cubic Y3AuN (Pm-3m) / r2SCAN meta-GGA / permittivity at 633 nm (ε1): 8.6 / permittivity at 633 nm (ε2): 9.8
AcMnAsO6 (P312) / r²SCAN+U / mean Bader charge (Mn): 2.01 e / mean Bader charge (Ac): 2.43 e / mean Bader charge (As): 2.88 e / mean Bader charge (O): -1.22 e
cubic Ba2UCmO6 (Fm-3m) / r²SCAN+U / sizes of spin moments (with spin-orbit coupling, U): 0.88 μB / sizes of spin moments (with spin-orbit coupling, Cm): 6.08 μB / net spin moment (with spin-orbit coupling): 7.77 μB per formula unit
Ba2LaCu5S6 (C2/m) / r2SCAN meta-GGA / electron density of states mass: 1.1 m_e / effective density of conduction states at 300 K: 2.8e+19 per cm³ / distance to the next conduction band: 0.52 eV / hole mass: 1.3 m_e / hole density of states mass: 1.7 m_e / effective density of valence states at 300 K: 5.4e+19 per cm³
monoclinic Ag5Ga2Al4 (C2/m) / r2SCAN meta-GGA / width of hyperbolic range: 0.00 eV / mean interband ε2 from 800 to 2500 nm: 66
Sc2HfCo3 (P4/mmm) / r2SCAN meta-GGA / mean Bader charge (Sc): 1.45 e / mean Bader charge (Hf): 1.36 e / mean Bader charge (Co): -1.42 e
NbIrIn (P-62m) / r2SCAN meta-GGA / mean Bader charge (Nb): 1.12 e / mean Bader charge (Ir): -1.38 e / mean Bader charge (In): 0.25 e
orthorhombic Y2ScPt2In3 (Amm2) / r2SCAN meta-GGA / electrons per atom (filled shells, In 5s): 1.1 / band centre from the Fermi level (filled shells, In 5s): -5.77 eV / electrons per atom (filled shells, In 5p): 2.2 / band centre from the Fermi level (filled shells, In 5p): -2.59 eV